Calculated properties

r2SCAN+rVV10 with HSE06 band edges predicts that the LuMg (100) (Pm-3m)/PaCl5 (110) (C2/c) interface (remark: this method failed a lab check: a barrier's change between two metals on one substrate) has an electron injection barrier of 0.398 eV and a hole injection barrier of 3.10 eV. r2SCAN+rVV10 with HSE06 band edges predicts that the SrO (110)–Ni (111) interface has an electron injection barrier of 1.98 eV. r2SCAN+rVV10 with HSE06 band edges gives the Dy (10-11) (P63/mmc)/CaO (100) (Fm-3m) interface (remark: this method failed a lab check: a barrier's change between two metals on one substrate; 4f levels left out) an electron injection barrier of 0.537 eV and a hole injection barrier of 4.77 eV. r2SCAN+rVV10 with HSE06 band edges gives the ThN (100) (Fm-3m)/CaO (100) (Fm-3m) interface, lattice match 2 (remark: this method failed a lab check: a barrier's change between two metals on one substrate) an electron injection barrier of 0.999 eV and a hole injection barrier of 4.31 eV. r2SCAN+rVV10 with HSE06 band edges predicts that the Nb2AlC (10-10) (P63/mmc)/SrTe (100) (Fm-3m) interface (remark: this method failed a lab check: a barrier's change between two metals on one substrate) has an electron injection barrier of 0.743 eV and a hole injection barrier of 1.45 eV. r2SCAN with HSE06 band edges predicts that the In2AsP (001)/RhSi interface (remark: this method failed a lab check: a barrier's change between two contacts on one III–V crystal; this method failed a lab check: a barrier's change between two nitrides or other such compounds on Si or Ge) has an electron injection barrier of -0.00827 eV and a hole injection barrier of 0.759 eV. r2SCAN+rVV10 with HSE06 band edges gives the Ta3Al2C (100) (P4132)/RbSmS2 (0001) (R-3m) interface (remark: this method failed a lab check: a barrier's change between two metals on one substrate; 4f levels left out) an electron injection barrier of 1.66 eV and a hole injection barrier of 1.43 eV. r2SCAN+rVV10 with HSE06 band edges predicts that the Pt (100) (Fm-3m)/WO3 (001) (P4/nmm) interface (remark: this method failed a lab check: a barrier's change between two metals on one substrate) has an electron injection barrier of -0.295 eV and a hole injection barrier of 1.96 eV. r2SCAN+rVV10 with HSE06 band edges gives the Rh2P (100) (Fm-3m)/InAs (100) (F-43m) interface (remark: this method failed a lab check: a barrier's change between two metals on one substrate) an electron injection barrier of -0.00225 eV and a hole injection barrier of 0.293 eV. r2SCAN+rVV10 with HSE06 band edges predicts that the LaAlO3 (10−10)–Cu3Au (111) interface has an electron injection barrier of 2.04 eV. r2SCAN+rVV10 with HSE06 band edges predicts that the TiGe2 (001) (Fddd)/Nb2O5 (100) (C2/c) interface (remark: this method failed a lab check: a barrier's change between two metals on one substrate) has an electron injection barrier of 0.751 eV and a hole injection barrier of 3.36 eV. r2SCAN+rVV10 with HSE06 band edges gives the Mo (100) (Im-3m)/Cu2MgSiS4 (110) (Pmn21) interface (remark: this method failed a lab check: a barrier's change between two metals on one substrate) an electron injection barrier of 1.54 eV and a hole injection barrier of 1.56 eV. r2SCAN+rVV10 with HSE06 band edges predicts that the NiAl (110) (Pm-3m)/ZnP2 (001) (P43212) interface (remark: this method failed a lab check: a barrier's change between two metals on one substrate) has an electron injection barrier of 0.983 eV and a hole injection barrier of 1.14 eV. r2SCAN+rVV10 with HSE06 band edges predicts that the NdZn (110) (Pm-3m)/Mg3Nb6O11 (11-20) (P-3m1) interface (remark: this method failed a lab check: a barrier's change between two metals on one substrate; 4f levels left out) has an electron injection barrier of 0.630 eV and a hole injection barrier of 0.552 eV. r2SCAN+rVV10 with HSE06 band edges gives the Sr-terminated SrZrO3 (101)–Nb (110) interface an electron injection barrier of 0.823 eV. r2SCAN with HSE06 band edges gives Zr5Ge3 on Si(110) an electron injection barrier of 0.163 eV and a hole injection barrier of 0.956 eV. r2SCAN+rVV10 with HSE06 band edges predicts that monolayer MoSe2 on Pt(110) (remark: this method failed a lab check: a barrier's change between two contacts, against spectra) has an electron injection barrier of 0.933 eV and a hole injection barrier of 0.872 eV. r2SCAN+rVV10 with HSE06 band edges predicts that the brookite-type TiO2 (110)–Ni (111) interface has an electron injection barrier of 0.539 eV. In the lab, Ni on TiO2 (rutile) shows a Schottky barrier for electrons of 1.1 eV (film, 298 K, effective barrier, thermally grown oxide on Ti, current-voltage). r2SCAN+rVV10 with HSE06 band edges gives the Pb (100) (Fm-3m)/CuCl (110) (F-43m) interface, lattice match 2 (remark: this method failed a lab check: a barrier's change between two metals on one substrate) an electron injection barrier of 1.34 eV and a hole injection barrier of 1.02 eV. r2SCAN+rVV10 with HSE06 band edges predicts that W(110) on ZrO2(210) (polar orthorhombic hafnia structure) has an electron injection barrier of 1.75 eV. r2SCAN+rVV10 with HSE06 band edges gives the Co (10-11) (P63/mmc)/Si2N2O (010) (Cmc21) interface (remark: this method failed a lab check: a barrier's change between two metals on one substrate) an electron injection barrier of 4.05 eV and a hole injection barrier of 2.60 eV. r2SCAN with HSE06 band edges gives Re on AlGaSb2(001) (remark: this method failed a lab check: a barrier's change between two contacts on one III–V crystal; this method failed a lab check: a barrier's change between two nitrides or other such compounds on Si or Ge) an electron injection barrier of 0.497 eV and a hole injection barrier of 0.351 eV. r2SCAN+rVV10 with HSE06 band edges gives the Fe2B (101) (I4/mcm)/GeTe (11-20) (R3m) interface (remark: this method failed a lab check: a barrier's change between two metals on one substrate) an electron injection barrier of 0.650 eV. r2SCAN with HSE06 band edges gives the Ga2AsSb (110)/C49-TiSi2 interface (remark: this method failed a lab check: a barrier's change between two contacts on one III–V crystal; this method failed a lab check: a barrier's change between two nitrides or other such compounds on Si or Ge) an electron injection barrier of 0.163 eV and a hole injection barrier of 0.249 eV.